Computed values

C5N4 [R3c] was studied in r2SCAN+D3(BJ) (remark: without LO-TO splitting), where its highest Γ-point phonon frequency equals 2364 1/cm. Within GGA-PBEsol, Ba2SiGeO6 [P21] (remark: without LO-TO splitting) is found to have a highest Γ-point phonon frequency of 984 1/cm. Al4As3GaSb2 [R3m, rhombohedral] was studied in r²SCAN (remark: without LO-TO splitting), where its highest Γ-point phonon frequency equals 375 1/cm. Within AM05, CrSn4 [Im-3m, cubic] (keeping the CrAl4 lattice) (remark: without LO-TO splitting) is found to have a highest Γ-point phonon frequency of 422 1/cm. Within GGA-PBEsol, SrCoSi [P4/nmm] (remark: without LO-TO splitting) is found to have a highest Γ-point phonon frequency of 399 1/cm. Within HSE, GeMo [P213, cubic] (remark: without LO-TO splitting) is found to have a highest Γ-point phonon frequency of 315 1/cm. Within r²SCAN, GeMoO2 [R-3m, rhombohedral] (uniaxial strain ∥ [11-20]: -1%) (remark: without LO-TO splitting) is found to have a highest Γ-point phonon frequency of 589 1/cm. Within GGA-PBEsol, SiSn [R3m, rhombohedral] (remark: without LO-TO splitting) is found to have a highest Γ-point phonon frequency of 346 1/cm. Within HSE06+D3(BJ), S5SeSn3 [R3, rhombohedral] (uniaxially strained by -2.25% along [11-20], zero transverse strain) (remark: without LO-TO splitting) is found to have a highest Γ-point phonon frequency of 355 1/cm. Co2Mg6Ni3Rh [Immm, orthorhombic] (-2% biaxial strain parallel to (001)) was studied in r²SCAN (remark: without LO-TO splitting), where its highest Γ-point phonon frequency equals 367 1/cm. Within PET-OMat-S+D3(BJ) (machine-learned potential), Y2SH4 [R-3m] (remark: without LO-TO splitting) is found to have a highest Γ-point phonon frequency of 1264 1/cm. Within GGA-PBEsol, Mg4O5Zn [I4/m, tetragonal] (+0.5% biaxial strain parallel to (100)) (remark: without LO-TO splitting) is found to have a highest Γ-point phonon frequency of 521 1/cm.